DFT results

RPBE on r²SCAN geometries predicts that Ir migration by the interstitial mechanism in Nb (Im-3m) (remark: not checked against measurements) has a dissolution energy of Ir at the rate-limiting saddle point (reference: bulk iridium) of 1.96 eV. RPBE on r²SCAN geometries predicts that diffusion of interstitial zinc in B2Zr (P6/mmm) (remark: not checked against measurements; may not be converged with the cell's size) has a dissolution energy of Zn at the rate-limiting saddle point (reference: bulk zinc) of 10.87 eV.